Computed values

Pb4ZnS3Se2 (I4mm) / DFT (PBEsol) / formation energy per atom: -0.49 eV per atom
K4CaSnSe2Te2 (Pm) / PBEsol+D3(BJ) (remark: doubtful: it includes the strain energy of another functional's geometry) / formation energy per atom: -0.96 eV per atom
In3Sb2 (P-3m1) / SOGGA11 / formation energy per atom: -0.02 eV per atom
MgHg2Zn5Se8 (P3m1) / DFT (r2SCAN) / formation energy per atom: -0.75 eV per atom
V2CuCS2 (P3m1) / TPSS / formation energy per atom: -0.61 eV per atom
Hf2TaNbGe2 (P-4m2) / DFT (r2SCAN) / formation energy per atom: -0.65 eV per atom
In3VSe4 (I-43m) / DFT (PBEsol) / formation energy per atom: -0.41 eV per atom
Ta4NbVN6 (P-6) / rMS-RPBEl / formation energy per atom: -0.97 eV per atom
Sc2Ru3In (Cmmm) / OFR2 / formation energy per atom: -0.36 eV per atom
Ta2VCN2 (Cm) / hybrid DFT (HSE06) (remark: doubtful: it includes the strain energy of another functional's geometry) / formation energy per atom: -0.93 eV per atom
Ta6Cu3Ag (Amm2) / DFT (PBEsol) / formation energy per atom: 0.07 eV per atom
Pd3PtIn4 (Pm) / DFT (LDA) (remark: doubtful: it includes the strain energy of another functional's geometry) / formation energy per atom: -0.48 eV per atom
Nb2SiP (P4mm) / r²SCAN-L / formation energy per atom: -0.50 eV per atom
LaSc3 (P-6m2) / DFT (r2SCAN) / formation energy per atom: 0.07 eV per atom
Sr2ZnCd3Sn2Si2 (C2) / DFT (PBEsol) / formation energy per atom: -0.28 eV per atom
TlTeO3F (P21/m) / DFT (r2SCAN) / formation energy per atom: -1.17 eV per atom
PbAl2Si2O8 (P-3) / DFT (LDA) / formation energy per atom: -3.02 eV per atom
Cu3SbTe4 (P-43m) / DFT (PBEsol) / formation energy per atom: -0.01 eV per atom
AlIn3SnO8 (Cm) / DFT (PBEsol) / formation energy per atom: -1.86 eV per atom
VHf2S3Se3 (P3m1) / optB88-vdW (remark: doubtful: it includes the strain energy of another functional's geometry) / formation energy per atom: -1.34 eV per atom
RbNa2TaSe4 (I-42m) / DFT (r2SCAN) / formation energy per atom: -1.23 eV per atom
CdHgSTe (Pm) / DFT (r2SCAN) / formation energy per atom: -0.42 eV per atom
Ca2CdNSb (P4/mmm) / optB86b-vdW / formation energy per atom: -0.82 eV per atom
TiPt2Ag (I4/mmm) / DFT (r2SCAN) / formation energy per atom: -0.66 eV per atom
KMgTlF4 (I4mm) / SevenNet-l3i5 (machine-learned potential) / formation energy per atom: -2.88 eV per atom
LaNiO3 (Imma) / r²SCAN+rVV10 / formation energy per atom: -2.53 eV per atom
AlGa3O4F4 (P-6m2) / DFT (r2SCAN) / formation energy per atom: -2.63 eV per atom
Ni3AuIn4 (Im-3m) / DFT (LDA) / formation energy per atom: -0.08 eV per atom
NbTi2MoB4 (Amm2) / DFT (PBEsol) / formation energy per atom: -0.88 eV per atom
Cs2HgGeCl6 (Fm-3m) / WC / formation energy per atom: -1.51 eV per atom
BaCaSnO4 (Cmcm) / DFT (PBEsol) / formation energy per atom: -2.40 eV per atom
Ni8N (Fm-3m) / optB86b-vdW (remark: doubtful: it includes the strain energy of another functional's geometry) / formation energy per atom: 0.02 eV per atom